Simulation summary

DFT-r2SCAN run on Zr42Ru14O14N (P1), no spin finished: enthalpy of formation = -1.44 eV per atom
DFT-r2SCAN run on ZrRhSi (001) (Pnma) finished: workfunction = 4.29 eV
r2SCAN+rVV10 run on MgCd2ZnTe4 (I-4) finished: modulus of elasticity in shear = 16 GPa, modulus of elasticity in tension = 42 GPa
r2SCAN+rVV10 run on Li6Ag2Sn (R-3m) finished: compression modulus = 37 GPa
DFT-r2SCAN run on Sc3Se2S (Immm) finished: mass density = 4.61 g/cc, formation energy with respect to competing phases = 45 meV/atom, cohesion energy = 5.25 eV per atom, density of states at the Fermi level = 0.50 per eV per atom
DFT-r2SCAN run on SrFeIrO6 (P312), neutral O vacancy finished: change in net spin moment caused by a single vacancy = 0.00 μ_B
r2SCAN+rVV10 run on Ag2CdGeTeS3 (Cm) finished: enthalpy of formation = -0.34 eV per atom
DFT-r2SCAN run on Nd2RhGe3 (Pmm2) (remark: 4f levels left out) finished: calculated Eg = 0.00 eV
r2SCANh run on Pb15Tm8ZnSb8O48 (P1) (remark: 4f levels left out) finished: calculated Eg (with SOC) = 3.81 eV
DFT-r2SCAN run on YSi2 (P6/mmm), dilute limit of As doping finished: arsenic heat of solution = 0.01 eV, ΔH_sol(As) at saturation = 1.71 eV, ΔV_rel(As) = 9.5 Å^3
DFT-HSE06 run on Sc3GaO6 (R-3) finished: average volume per atom = 11.3 Å^3/atom
r2SCAN+rVV10 run on Na3GdI3Cl3 (R3) finished: mass density = 3.77 g/cc, formation energy with respect to competing phases = 65 meV/atom, cohesion energy = 3.49 eV per atom